DFT results

[HSE06 hybrid DFT] CaN2Ti (P3m1): computed VBM–CBM gap = 2.59 eV
[HSE06 hybrid DFT] Br5ClCrCs2 (I4mm), (001) in-plane biaxial strain of +2.4%: computed VBM–CBM gap = 0.00 eV
[r2SCAN meta-GGA] Zr6O3N (R3): computed VBM–CBM gap = 0.00 eV
[mTASK] C14N2H6SeO (P1): computed VBM–CBM gap = 2.20 eV